Computed values

bare Si(100), with buckled dimers (p(2×2)), surface Si atom (bonded to 3 Si, and to Cl of the adsorbate; 0.3 Å below the adsorbate-free surface's top heavy atom) beside the adsorbed product of the step SiMe3Cl → SiMe3* + Cl*, coverage 0.85 per nm²
functional: PBEsol ΔSCF on r²SCAN+rVV10 geometries
remark: its lab check passed, but had no case like this; the product may have lower forms
EB(Si 2p3/2) (adsorbate-free surface E_vac = 0, calibrated to one experimental line): 105.08 eV
Si 2p3/2 BE shift from the substrate signal: 0.74 eV

amorphous SiO2 with 4.1 Si-CH3 per nm², surface Si atom (bonded to 3 O, and to O of the adsorbate; 2.1 Å below the adsorbate-free surface's top heavy atom) beside reacted CO2 (turned into C2H3O2 (with CH3 from the slab, on Si)), coverage 0.69 per nm²
functional: HSE06 ΔSCF on r²SCAN+rVV10 geometries
remark: its lab check passed, but had no case like this; one small patch, and a learned potential made the glass; other products may be lower
EB(Si 2p3/2) (adsorbate-free surface E_vac = 0, calibrated to one experimental line): 107.94 eV
Si 2p3/2 BE shift from the substrate signal: -0.16 eV